Calculated properties

HSE06 on r²SCAN+rVV10 geometries gives substitutionally doped 2H-WSe<sub>2</sub> (P63/mmc, Re on W, site fraction 12.5%, N_Re = 2.0×10²¹ cm⁻³) (bulk van der Waals crystal, ordered neutral dopants, lattice fixed at undoped-host r2SCAN+rVV10 values, mm2 (C2v) site, without spin-orbit coupling) (remark: not checked against measurements; another form is close in energy, and other methods may prefer it; its carriers are neither clearly free nor bound; the conduction band edge is ill-defined) a shift on doping of the lowest level into which the conduction band edge splits (minority spin) of -0.552 eV, a spectral weight of the lowest level into which the conduction band edge splits (minority spin) of 37 %, a shift on doping of the second-lowest level into which the conduction band edge splits (minority spin) of 0.018 eV, a spectral weight of the second-lowest level into which the conduction band edge splits (minority spin) of 17 %, a shift on doping of the third-lowest level into which the conduction band edge splits (minority spin) of 0.312 eV and a spectral weight of the third-lowest level into which the conduction band edge splits (minority spin) of 38 %.
TASK on r²SCAN+rVV10 geometries gives γ-InSe (R3m) with Si on 6.25% of the In sites (1.1×10²¹ cm⁻³) (bulk layered crystal, periodic array of neutral dopants, site beside 3 Se and 1 In (in its layer's upper half, along z), at the undoped r2SCAN+rVV10 lattice, site symmetry 3m, no spin-orbit coupling) (remark: not checked against measurements; another form is close in energy, and other methods may prefer it; its carriers are neither clearly free nor bound; the conduction band edge is ill-defined) a shift on doping of the lowest level into which the conduction band edge splits of -0.414 eV, a spectral weight of the lowest level into which the conduction band edge splits of 60 %, a shift on doping of the second-lowest level into which the conduction band edge splits of 0.336 eV and a spectral weight of the second-lowest level into which the conduction band edge splits of 34 %.
DFT (r2SCAN) gives Br-doped ZnTe (F-43m, 2.8×10²⁰ cm⁻³, 1.56% of Te sites substituted) (without spin-orbit coupling, r2SCAN+rVV10 cell size and shape kept as before doping, periodically spaced neutral dopants) (remark: not checked against measurements) a shift on doping of the lowest level into which the conduction band edge splits of -0.139 eV, a spectral weight of the lowest level into which the conduction band edge splits of 76 %, a shift on doping of the second-lowest level into which the conduction band edge splits of 0.189 eV and a spectral weight of the second-lowest level into which the conduction band edge splits of 21 %.
DFT (r2SCAN) gives MgZnO2 (Pmc21) with Sn on 6.25% of the Mg sites (1.3×10²¹ cm⁻³) (ordered alloy, periodic array of neutral dopants, at the undoped r2SCAN lattice, no spin-orbit coupling) (remark: not checked against measurements; the conduction band edge is ill-defined) a shift on doping of the lowest level into which the conduction band edge splits of -1.389 eV, a spectral weight of the lowest level into which the conduction band edge splits of 34 %, a shift on doping of the second-lowest level into which the conduction band edge splits of 0.559 eV and a spectral weight of the second-lowest level into which the conduction band edge splits of 63 %.
DFT (r2SCAN) predicts that S-doped GaAlAs<sub>2</sub> (P-4m2, 1.56% of As sites substituted, 3.4×10²⁰ cm⁻³) (ordered alloy, periodically repeated neutral dopants, lattice constants fixed at the undoped r2SCAN values, no SOC) (remark: not checked against measurements) has a shift on doping of the lowest level into which the conduction band edge splits of -0.134 eV, a spectral weight of the lowest level into which the conduction band edge splits of 32 %, a shift on doping of the second-lowest level into which the conduction band edge splits of -0.027 eV, a spectral weight of the second-lowest level into which the conduction band edge splits of 49 %, a shift on doping of the third-lowest level into which the conduction band edge splits of 0.042 eV and a spectral weight of the third-lowest level into which the conduction band edge splits of 15 %.
TASK on r²SCAN geometries gives N-doped GaSb (F-43m, 5.5×10²⁰ cm⁻³, 3.12% of Sb sites substituted) (without spin-orbit coupling, r2SCAN+rVV10 cell size and shape kept as before doping, periodically spaced neutral dopants) (remark: not checked against measurements; the conduction band edge is ill-defined) a shift on doping of the lowest level into which the conduction band edge splits of -0.905 eV, a spectral weight of the lowest level into which the conduction band edge splits of 40 %, a shift on doping of the second-lowest level into which the conduction band edge splits of 0.191 eV, a spectral weight of the second-lowest level into which the conduction band edge splits of 44 %, a shift on doping of the third-lowest level into which the conduction band edge splits of 1.276 eV and a spectral weight of the third-lowest level into which the conduction band edge splits of 8 %.
TASK on r²SCAN geometries predicts that InAs (F-43m) with 6.25% of the In atoms replaced by Ca (1.1×10²¹ cm⁻³) (without spin-orbit coupling, r2SCAN+rVV10 cell size and shape kept as before doping, periodically spaced neutral dopants) (remark: not checked against measurements) has a shift on doping of the lowest level into which the conduction band edge splits of -2.246 eV, a spectral weight of the lowest level into which the conduction band edge splits of 9 %, a shift on doping of the second-lowest level into which the conduction band edge splits of 0.288 eV and a spectral weight of the second-lowest level into which the conduction band edge splits of 85 %.
TASK on r²SCAN geometries predicts that AlP (F-43m) with 6.25% of the P atoms replaced by Ge (1.5×10²¹ cm⁻³) (regularly spaced neutral dopants, constrained to the pristine r2SCAN cell, no SO coupling) (remark: not checked against measurements; its carriers are neither clearly free nor bound) has a shift on doping of the lowest level into which the conduction band edge splits of 0.025 eV, a spectral weight of the lowest level into which the conduction band edge splits of 33 %, a shift on doping of the second-lowest level into which the conduction band edge splits of 0.097 eV and a spectral weight of the second-lowest level into which the conduction band edge splits of 66 %.
r²SCAN on r²SCAN+rVV10 geometries predicts that 2H-MoSe2 (P63/mmc) with Ru on 4.17% of the Mo sites (6.7×10²⁰ cm⁻³) (bulk layered crystal, periodic array of neutral dopants, at the undoped r2SCAN+rVV10 lattice, site symmetry mm2, no spin-orbit coupling) (remark: not checked against measurements; another form is close in energy, and other methods may prefer it) has a shift on doping of the lowest level into which the conduction band edge splits of -0.202 eV, a spectral weight of the lowest level into which the conduction band edge splits of 17 %, a shift on doping of the second-lowest level into which the conduction band edge splits of -0.092 eV, a spectral weight of the second-lowest level into which the conduction band edge splits of 18 %, a shift on doping of the third-lowest level into which the conduction band edge splits of 0.007 eV and a spectral weight of the third-lowest level into which the conduction band edge splits of 41 %.
TASK on r²SCAN geometries predicts that 3C-SiC (F-43m) with Mn on 3.12% of the C sites (1.5×10²¹ cm⁻³) (periodic array of neutral dopants, at the undoped r2SCAN lattice, site symmetry m, no spin-orbit coupling) (remark: not checked against measurements; another form is close in energy, and other methods may prefer it) has a shift on doping of the lowest level into which the conduction band edge splits (minority spin) of -0.788 eV, a spectral weight of the lowest level into which the conduction band edge splits (minority spin) of 10 %, a shift on doping of the second-lowest level into which the conduction band edge splits (minority spin) of -0.503 eV, a spectral weight of the second-lowest level into which the conduction band edge splits (minority spin) of 15 %, a shift on doping of the third-lowest level into which the conduction band edge splits (minority spin) of -0.006 eV and a spectral weight of the third-lowest level into which the conduction band edge splits (minority spin) of 30 %.
DFT (r2SCAN) predicts that 4H-SiC (space group P6₃mc) with 1.56% of the C atoms replaced by Be (7.6×10²⁰ cm⁻³) (ordered neutral k-site dopants, 4 Si neighbors, undoped-host lattice (r2SCAN), site sym. 3m, w/o SOC) (remark: not checked against measurements; another form is close in energy, and other methods may prefer it) has a shift on doping of the lowest level into which the conduction band edge splits (minority spin) of 0.018 eV, a spectral weight of the lowest level into which the conduction band edge splits (minority spin) of 60 %, a shift on doping of the second-lowest level into which the conduction band edge splits (minority spin) of 0.173 eV and a spectral weight of the second-lowest level into which the conduction band edge splits (minority spin) of 31 %.
TASK on r²SCAN+rVV10 geometries gives HfS<sub>2</sub> in space group P-3m1 doped to 6.2×10²⁰ cm⁻³ with Nb on the Hf sublattice (4.17% of sites) (bulk layered crystal, periodic array of neutral dopants, at the undoped r2SCAN+rVV10 lattice, site symmetry 2/m, no spin-orbit coupling) (remark: not checked against measurements; another form is close in energy, and other methods may prefer it; the conduction band edge is ill-defined) a shift on doping of the lowest level into which the conduction band edge splits (majority spin) of -0.474 eV, a spectral weight of the lowest level into which the conduction band edge splits (majority spin) of 22 %, a shift on doping of the second-lowest level into which the conduction band edge splits (majority spin) of 0.066 eV and a spectral weight of the second-lowest level into which the conduction band edge splits (majority spin) of 54 %.
TASK on r²SCAN geometries gives BAs (F-43m) with O on 6.25% of the As sites (2.3×10²¹ cm⁻³) (periodic array of neutral dopants, at the undoped r2SCAN lattice, site symmetry mm2, no spin-orbit coupling) (remark: not checked against measurements; the conduction band edge is ill-defined) a shift on doping of the lowest level into which the conduction band edge splits (minority spin) of -0.258 eV, a spectral weight of the lowest level into which the conduction band edge splits (minority spin) of 45 %, a shift on doping of the second-lowest level into which the conduction band edge splits (minority spin) of 0.523 eV, a spectral weight of the second-lowest level into which the conduction band edge splits (minority spin) of 8 %, a shift on doping of the third-lowest level into which the conduction band edge splits (minority spin) of 0.683 eV and a spectral weight of the third-lowest level into which the conduction band edge splits (minority spin) of 36 %.
TASK on r²SCAN geometries gives Si_Zn-doped Zn<sub>2</sub>SnO<sub>4</sub> (P<sub>4122</sub>) at 12.5% site fraction, 3.1×10²¹ Si/cm³ (neutral dopant in a periodic supercell, site coordinated by 4 O, undoped r2SCAN lattice parameters, site symmetry 1, without SOC) (remark: not checked against measurements; the host is distorted throughout the cell; the conduction band edge is ill-defined) a shift on doping of the lowest level into which the conduction band edge splits of -1.261 eV, a spectral weight of the lowest level into which the conduction band edge splits of 61 %, a shift on doping of the second-lowest level into which the conduction band edge splits of 0.868 eV and a spectral weight of the second-lowest level into which the conduction band edge splits of 25 %.
HSE06 on r²SCAN geometries gives InAs (F-43m) with 6.25% of the In atoms replaced by Pb (1.1×10²¹ cm⁻³) (without spin-orbit coupling, r2SCAN+rVV10 cell size and shape kept as before doping, periodically spaced neutral dopants) (remark: not checked against measurements; its carriers are neither clearly free nor bound) a shift on doping of the lowest level into which the conduction band edge splits (majority spin) of -0.319 eV, a spectral weight of the lowest level into which the conduction band edge splits (majority spin) of 86 %, a shift on doping of the second-lowest level into which the conduction band edge splits (majority spin) of 1.063 eV and a spectral weight of the second-lowest level into which the conduction band edge splits (majority spin) of 12 %.
TASK on r²SCAN geometries predicts that F-43m 3C-SiC with V impurities filling 6.25% of the Si sites (N_V = 3.0×10²¹ cm⁻³) (ordered doping, neutral -42m-symmetry centers, lattice parameters constrained to undoped r2SCAN values, excluding spin-orbit coupling) (remark: not checked against measurements; another form is close in energy, and other methods may prefer it) has a shift on doping of the lowest level into which the conduction band edge splits (majority spin) of -0.041 eV, a spectral weight of the lowest level into which the conduction band edge splits (majority spin) of 80 %, a shift on doping of the second-lowest level into which the conduction band edge splits (majority spin) of 1.995 eV and a spectral weight of the second-lowest level into which the conduction band edge splits (majority spin) of 8 %.
HSE06 on r²SCAN+rVV10 geometries gives 2H-WSe2 (P63/mmc) with Ti on 12.5% of the W sites (2.0×10²¹ cm⁻³) (bulk layered crystal, periodic array of neutral dopants, at the undoped r2SCAN+rVV10 lattice, no spin-orbit coupling) (remark: not checked against measurements) a shift on doping of the lowest level into which the conduction band edge splits of 0.069 eV, a spectral weight of the lowest level into which the conduction band edge splits of 63 %, a shift on doping of the second-lowest level into which the conduction band edge splits of 0.302 eV and a spectral weight of the second-lowest level into which the conduction band edge splits of 25 %.
TASK on r²SCAN geometries gives AlN (P63mc) with Te on 1.39% of the N sites (6.7×10²⁰ cm⁻³) (periodic array of neutral dopants, at the undoped r2SCAN lattice, site symmetry m, no spin-orbit coupling) (remark: not checked against measurements) a shift on doping of the lowest level into which the conduction band edge splits (minority spin) of -0.118 eV, a spectral weight of the lowest level into which the conduction band edge splits (minority spin) of 78 %, a shift on doping of the second-lowest level into which the conduction band edge splits (minority spin) of 0.407 eV and a spectral weight of the second-lowest level into which the conduction band edge splits (minority spin) of 13 %.
DFT (r2SCAN) gives 4H-SiC (space group P6₃mc) with 1.56% of the Si atoms replaced by Zn (7.6×10²⁰ cm⁻³) (ordered neutral h-site dopants, 4 C neighbors, undoped-host lattice (r2SCAN), site sym. 3m, w/o SOC) (remark: not checked against measurements; another form is close in energy, and other methods may prefer it) a shift on doping of the lowest level into which the conduction band edge splits (minority spin) of 0.061 eV, a spectral weight of the lowest level into which the conduction band edge splits (minority spin) of 88 %, a shift on doping of the second-lowest level into which the conduction band edge splits (minority spin) of 0.247 eV and a spectral weight of the second-lowest level into which the conduction band edge splits (minority spin) of 10 %.
TASK on r²SCAN geometries gives Si-doped AlN (P63mc, 2.78% of Al sites substituted, 1.3×10²¹ cm⁻³) (supercell with periodic neutral dopants, lattice constants from r2SCAN for the undoped host, m site, no spin-orbit) (remark: not checked against measurements; another form is close in energy, and other methods may prefer it) a shift on doping of the lowest level into which the conduction band edge splits (majority spin) of -1.348 eV, a spectral weight of the lowest level into which the conduction band edge splits (majority spin) of 14 %, a shift on doping of the second-lowest level into which the conduction band edge splits (majority spin) of 0.011 eV and a spectral weight of the second-lowest level into which the conduction band edge splits (majority spin) of 81 %.
TASK on r²SCAN geometries gives carbon-doped cubic BN (space group F-43m), 1.56% B-site substitution, 1.3×10²¹ cm⁻³ (ordered doping, neutral 3m-symmetry centers, lattice parameters constrained to undoped r2SCAN values, excluding spin-orbit coupling) (remark: not checked against measurements) a shift on doping of the lowest level into which the conduction band edge splits (minority spin) of -0.356 eV, a spectral weight of the lowest level into which the conduction band edge splits (minority spin) of 26 %, a shift on doping of the second-lowest level into which the conduction band edge splits (minority spin) of 0.026 eV, a spectral weight of the second-lowest level into which the conduction band edge splits (minority spin) of 66 %, a shift on doping of the third-lowest level into which the conduction band edge splits (minority spin) of 0.931 eV and a spectral weight of the third-lowest level into which the conduction band edge splits (minority spin) of 7 %.
r²SCAN on r²SCAN+rVV10 geometries predicts that Re-doped 2H-MoSe<sub>2</sub> (P63/mmc) with 4.17% of Mo sites substituted (6.7×10²⁰ cm⁻³) (bulk layered host at its undoped r2SCAN+rVV10 lattice constants, regularly spaced neutral dopants, without spin-orbit effects) (remark: not checked against measurements; the conduction band edge is ill-defined) has a shift on doping of the lowest level into which the conduction band edge splits of -0.099 eV, a spectral weight of the lowest level into which the conduction band edge splits of 18 %, a shift on doping of the second-lowest level into which the conduction band edge splits of -0.048 eV, a spectral weight of the second-lowest level into which the conduction band edge splits of 64 %, a shift on doping of the third-lowest level into which the conduction band edge splits of 0.012 eV and a spectral weight of the third-lowest level into which the conduction band edge splits of 16 %.